Simulation summary

## SiSn (P-3m1), (10-10) surface, 14.7 Å film, hydrogen-capped
mTASK results
IP: 4.57 eV

## Al2InSc2N5(010) surface (#44), 8.8 Å film
r2SCAN+D3(BJ)-ATM results
IP: 4.29 eV

## SrHN(001) surface (#63), 10.8 Å film
r2SCAN meta-GGA results
IP: 2.71 eV

## K2MnH6 (Fm-3m), (110) surface, 11.4 Å film
DFT-LDA results
IP: 5.86 eV

## In4Se3S, 2D sheet
r2SCAN meta-GGA results
remark: doubtful
IP: 6.33 eV

## Ag3BrI2(010) surface (#44), 6.7 Å film
DFT (PBEsol) results
IP: 5.71 eV

## TiRhP (P-62m), (10-10) surface, 5.4 Å film
vdW-DF-cx results
remark: doubtful: the cell's symmetry or starting geometry may have kept it from a lower structure
IP: 3.64 eV

## Sr2AuN (R3m), (11-20) surface, 7.6 Å film
HSE06 hybrid DFT results
IP: 2.05 eV

## GaB2P2Sb(11-20) surface (#156), 3.6 Å film
DFT (PBEsol) results
IP: 5.34 eV

## Cu2GeSSe2 (Cmc21), (100) surface, 17.3 Å film
DFT (PBEsol) results
IP: 4.76 eV

## CuBa2Ge2O7(100) surface (#113), 8.5 Å film
SOGGA results
IP: 3.89 eV

## YScTe3 (P21/m), (010) surface, 4.2 Å film
DFT (PBEsol) results
IP: 5.50 eV

## HfZrSn2S8, (100) film, about 12 Å thick, with Te for the outermost S
HISS results
IP: 5.95 eV

## Hf2La2O5Se2(101) surface (#139), 8.0 Å film
N12 results
IP: 3.87 eV

## α-Li2O(311) surface, 9.7 Å film
r2SCAN meta-GGA results
IP: 4.29 eV

## HfAg2Cl6 (#162), 2D sheet, 2 layers
r2SCAN+D3(BJ) results
IP: 7.08 eV

## CaO4Cl2 (#68), 2D sheet, 2 layers
HISS results
IP: 6.25 eV

## tetragonal MgF2(001) surface, 13.8 Å film
DFT-LDA results
IP: 7.74 eV

## MgTl2SiTe4 (I-42m), (100) surface, 4.2 Å film
HISS results
IP: 5.93 eV

## SnZrS2Se2 (#31), 2D sheet, 3 layers
r2SCAN+D3(BJ) results
IP: 6.47 eV

## NiK2F6(110) surface (#225), 5.7 Å film
HSE06 hybrid DFT results
IP: 10.07 eV

## AuCaSrN(110) surface (#63), 10.8 Å film
PBEsol+D3(BJ) results
IP: 1.56 eV

## NbSe2Br2 (C2/m), sheet, 1 layer
r2SCAN+D3(BJ) results
IP: 5.53 eV

## Sr2SiF8 (C2/m), (001) surface, 4.4 Å film
vdW-DF3-opt2 results
IP: 8.21 eV

## As2OS2 (#1), 2D sheet, 2 layers
DFT-LDA results
IP: 5.51 eV

## Sc2Se3 (#164), 2D sheet, 1 layer
rev-vdW-DF2 results
IP: 6.40 eV

## Nb2Sn3S10 (C2/m), sheet, 1 layer
TASK results
IP: 5.78 eV

## AlSiP3(100) surface (#62), 11.7 Å film
SCAN results
remark: doubtful: the cells may differ in a second way, such as a distortion that only some of them made, so their differences needn't come from the stated change
IP: 5.37 eV

## PdPt2Se6 (#162), 2D sheet, 2 layers
DFT (PBEsol) results
IP: 4.99 eV

## BaMg2As2 (I4/mmm), (100) surface, 17.2 Å film
r2SCAN meta-GGA results
IP: 3.97 eV

## CdRb2Cl2Br2(100) surface (#139), 10.4 Å film
r2SCAN+D4 results
IP: 6.31 eV

## Rb4CsBr5(110) surface (#139), 10.4 Å film
r2SCAN meta-GGA results
IP: 5.98 eV